Q: What does r²SCAN on r²SCAN+rVV10 geometries give for intact adsorbed SiH4 on Mo(110) surface with a 1/2 ML (2×1) oxygen overlayer in threefold sites (surface coverage 0.89 nm⁻²) (remark: at best metastable, as a reacted form is lower)?
A: The work function after adsorption is 4.65 eV.

Q: What does a collision-limit estimate on ωB97M(2)//PBE0-D3(BJ) give for the gas-phase reaction B(NMe2)2(OH) → B(NMe2)(OH) + NMe2 (remark: not checked against measurements)?
A: The log10 of an upper bound on the high-pressure rate constant in s⁻¹ at 200 °C is -30.9, the log10 of an upper bound on the high-pressure rate constant in s⁻¹ at 300 °C is -22.0 and the log10 of an upper bound on the high-pressure rate constant in s⁻¹ at 400 °C is -15.8.

Task: estimate the transition-state theory on optB88-vdW//r²SCAN+rVV10 result for the reaction OH* + aniline → NHPh* + H2O on α-cristobalite SiO<sub>2</sub>(101) slab terminated by single silanols at a coverage of 4.9 nm⁻² (cell footprint 1.63 nm², gas pressure set to 10 Pa) (remark: r2SCAN+rVV10 missed its lab check on sticking probabilities).
Answer: lg(r<sub>net</sub> / s⁻¹) per site, competing pathways excluded, T = 150 °C -10.6, lg(r<sub>net</sub> / s⁻¹) per site, competing pathways excluded, T = 250 °C -8.9, lg(r<sub>net</sub> / s⁻¹) per site, competing pathways excluded, T = 350 °C -7.7 and lg(r<sub>net</sub> / s⁻¹) per site, competing pathways excluded, T = 450 °C -6.8

Task: estimate the a collision-limit estimate on PBE0-D3(BJ) result for the gas-phase reaction Hf(OH)(OMe)3 → Hf(OH)(OMe)2 + OMe (remark: not checked against measurements).
Answer: log10 of an upper bound on the high-pressure rate constant in s⁻¹ at 200 °C -32.3, log10 of an upper bound on the high-pressure rate constant in s⁻¹ at 300 °C -23.3 and log10 of an upper bound on the high-pressure rate constant in s⁻¹ at 400 °C -17.0

Q: What does rev-vdW-DF2 give for SiH<sub>3</sub>SiHSiH<sub>3</sub> on the Si-terminated (10-12) surface of NbSi<sub>2</sub> (remark: some starts fell apart, so it may be short-lived)?
A: The shortest Si(adsorbate)–Si(surface) bond length is 2.31 Å, the minimum bond length from adsorbed-species silicon to surface niobium is 2.62 Å, the minimum bond length from adsorbed-species hydrogen to surface niobium is 1.90 Å, the length of the longest Si-H bond within the adsorbed species is 1.77 Å and the r<sub>max</sub>(Si–Si), adsorbate-internal bonds is 2.57 Å.

Task: estimate the r²SCAN result for a Ga atom (bonded to 4 O; 3.25 Å from the defect) at interstitial H (charge -1; as a hydroxyl; nearest metals Zn at 2.5 Å, Ga at 2.5 Å, Ga at 2.6 Å, Ga at 2.8 Å and Ga at 3.2 Å) in a-In–Ga–Zn–O with cation ratio In:Ga:Zn = 2:3:1 (remark: such values missed their lab check; a learned potential made the glass; metals trap two of the electrons, and in HSE06 such forms are almost never as stable as charge +1).
Answer: ⁷¹Ga C_Q -17.6 MHz and quadrupolar asymmetry parameter η<sub>Q</sub> 0.53

Task: estimate the GGA-PBEsol result for diffusion of the Al vacancy along the coincidence interface of RuAl(110) with Ti-terminated TiN(111) (13:21 lattice match, 11.3° rotation, strains of 1.7% and -1.2% in TiN) (remark: the same calculation in r2SCAN missed its lab check; an idealized interface).
Answer: migration barrier E<sub>m</sub>, [001] direction 2.62 eV and migration barrier E<sub>m</sub>, [1-10] direction 2.62 eV

Task: estimate the r²SCAN+rVV10//rev-vdW-DF2 result for the reaction CH3CH2CH2* → CH3CHCH2* + H* on Si-terminated MnP-type RhSi(011) (axes b < a < c) (remark: the same calculation in rev-vdW-DF2 missed its lab check).
Answer: E<sub>TS</sub> − E<sub>IS</sub>, with the adsorbed reactant as initial state 1.31 eV

Q: What does HSE06 + Boltzmann transport with a constant mean free path give for NaCu4S4 (P-3m1) (r2SCAN structure) (remark: the same calculation in r2SCAN missed its lab check; so anisotropic that a polycrystal's value can lie far from the mean; numerically unsure, as it hardly conducts in one direction)?
A: The n<sub>H</sub>(295 K) from the magnitude of the mean Hall coefficient is 0.714 ×10²² cm⁻³.

Q: What does r²SCAN+rVV10 give for vacancy-compensated Cd-doped Pca2₁ Hf<sub>0.5</sub>Zr<sub>0.5</sub>O<sub>2</sub>, Cd on 9.38% of cation sites and vacancies on 4.69% of O sites (cell relaxed to zero stress, single Zr<sub>15</sub>Hf<sub>14</sub>Cd<sub>3</sub>O<sub>61</sub> SQS, all units switched together through Pbcm, oxygen penetrating the cation planes) (remark: the polar phase is strongly distorted; a more distorted form of the stress-free polar phase is lower)?
A: The cell volume per cation at the saddle point is 33.62 Å³ and the theoretical electronic band gap (at the transition state) is 3.3 eV.

Q: What does GGA-PBEsol give for vacancy-compensated Ni-doped Pca2₁ HfO<sub>2</sub>, Ni on 9.38% of cation sites and vacancies on 4.69% of O sites (unstressed, disorder represented by a single Hf<sub>29</sub>Ni<sub>3</sub>O<sub>61</sub> quasirandom cell) (remark: not checked against measurements; the gap is narrow, which makes responses unsure)?
A: The ε<sub>∞</sub> (mean) is 5.27.

Q: What does CCSD(T)//ωB97X-D3(BJ) give for the dissociation of gaseous WO<sub>2</sub>(NH<sub>2</sub>)<sub>2</sub> into WO<sub>2</sub>(NH<sub>2</sub>) and NH<sub>2</sub> (remark: not checked against measurements)?
A: The bond dissociation energy at 0 K is 4.27 eV.

Task: estimate the RPBE//rev-vdW-DF2 result for the elementary step Al(N(CH<sub>3</sub>)<sub>2</sub>)2* + TiBr<sub>4</sub>* → Al(N(CH<sub>3</sub>)<sub>2</sub>)2Br* + TiBr<sub>3</sub>* on γ-TiAl(110) with Al termination (remark: may include the slab's own magnetism; the program warned about an electronic state; close to its periodic image, so may depend on the cell's size; a lower minimum lies just before the saddle).
Answer: E<sub>a</sub> relative to separately adsorbed reactants 0.47 eV

Q: What does transition-state theory on HSE06-D3(BJ)//r²SCAN+rVV10 give for the reaction HfI4 → HfI3* + I* on hydroxylated (-111) surface of monoclinic ZrO<sub>2</sub>, with 4.5 bridging OH groups per nm² (cell footprint 1.33 nm², gas pressure set to 10 Pa) (remark: r2SCAN+rVV10 missed its lab check on sticking probabilities; includes a rearrangement of the surface; the product can fall back, so it assumes a further step that takes 1 s)?
A: The lg(r<sub>net</sub> / s⁻¹) per site, competing pathways excluded, T = 150 °C is 0.3, the lg(r<sub>net</sub> / s⁻¹) per site, competing pathways excluded, T = 250 °C is 0.3, the lg(r<sub>net</sub> / s⁻¹) per site, competing pathways excluded, T = 350 °C is 0.3 and the lg(r<sub>net</sub> / s⁻¹) per site, competing pathways excluded, T = 450 °C is 0.3.

Task: estimate the PBEsol on HSE06 geometries result for gallium-site manganese (Mn<sub>Ga</sub>) in alpha-GaN (charge +2, spin 1, about C3v symmetry, nucleus: Mn with 4 N at 1.81 Å, part of the defect and with the most spin).
Answer: net spin within the atom's Voronoi cell 1.781 electrons

Task: estimate the a collision-limit estimate on ωB97M-V//PBE0-D3(BJ) result for the gas-phase reaction ScCp2(iBu) → ScCp2 + iBu (remark: not checked against measurements).
Answer: log10 of an upper bound on the high-pressure rate constant in s⁻¹ at 200 °C -6.0, log10 of an upper bound on the high-pressure rate constant in s⁻¹ at 300 °C -1.2 and log10 of an upper bound on the high-pressure rate constant in s⁻¹ at 400 °C 2.1